DFT results

PET-OMat-S (machine-learned potential) predicts that tetragonal Pd₆AlHf [P4/mmm, tetragonal] has a bulk modulus of 166 GPa.
r²SCAN-L gives tetragonal B₇NP₆ [I-4m2, tetragonal] (+3% biaxial strain in the (001) plane, other dimensions held) a mean electron effective mass of 0.37 electron masses.
DFT (LDA) predicts that trigonal In₃Au₃Pd₄Ni₂ [P3m1, trigonal] has a density of states within about 0.4 eV of the Fermi level of 0.591 states/eV per atom.
rVV10 gives monoclinic Sn₂SbTe₂Se [Pm, monoclinic] a volume of 33.2 Å³ per atom.